Q: What does WC give for LiCaSb (No. 129) (under biaxial strain of +1% in the (001) plane)?
A: The strain-induced change in total energy is 1.166 meV atom⁻¹ and the average in-plane normal stress (+ tensile, − compressive) is 0.731 GPa.

Task: estimate the PW91 result for Na$_2$Hg$_2$CTe (No. 187) (lattice parameters set to Na$_2$Hg$_2$CSe values) (remark: doubtful: it relaxed to a cell whose proportions differ from the given one's by over 8%).
Answer: D(E) averaged from about 0.2 eV below to about 0.2 eV above E$_F$ 0.307 states/eV per atom

Task: estimate the DFT-LDA result for SiGe (Pm).
Answer: bulk modulus 86 GPa

Q: What does GGA-PBEsol give for InGaAs$_2$ (No. 8) (uniaxial [010] strain of +1.6%, laterally clamped)?
A: The average nearest-neighbor distance is 2.510 Å, the min. As–1NN distance is 2.457 Å and the distance from As to its farthest first-shell neighbor is 2.646 Å.

Task: estimate the CHGNet 0.3.0+D3(BJ) (machine-learned potential) result for AuAlI4 (C2/m) (at 3 GPa).
Answer: cell volume per atom 29.6 Å^3/atom

Q: What does r2SCANh give for Pb$_2$SnTiO$_6$ (No. 38)?
A: The calculated energy gap is 3.35 eV.

Task: estimate the r2SCAN meta-GGA result for Sn$_2$Zr$_2$CGe$_3$ (No. 160).
Answer: formation enthalpy 0.17 eV/atom

Task: estimate the r2SCAN meta-GGA result for MnFeCo$_2$Ni$_4$ (No. 25) (uniaxial strain ε = -2% along [100]).
Answer: D(E) averaged from about 0.2 eV below to about 0.2 eV above E$_F$ 0.681 states/eV per atom, spin polarization near E$_F$ -59.19 % and largest on-site spin moment 3.476 μ_B

Task: estimate the r2SCAN meta-GGA result for Ba$_2$SrWO$_6$ (No. 148) (uniaxial strain ε = -0.5% along [0001]).
Answer: calculated energy gap 3.43 eV

Task: estimate the GGA-PBE result for Ba2ZrTiO6 (Pmm2) (at 12 GPa).
Answer: calculated smallest direct gap 2.622 eV

Q: What does PET-MAD-S 1.6 (machine-learned potential) give for β-molybdenum digermanide (under biaxial strain of -0.5% in the (001) plane)?
A: The lowest optical-branch frequency at the BZ center (negative for an imaginary mode) is 185.9 cm^-1.

Task: estimate the PET-OMat-S (machine-learned potential) result for Ge$_2$SiN$_4$ (No. 9) (under biaxial strain of -1% in the (001) plane).
Answer: cell volume per atom 10.8 Å^3/atom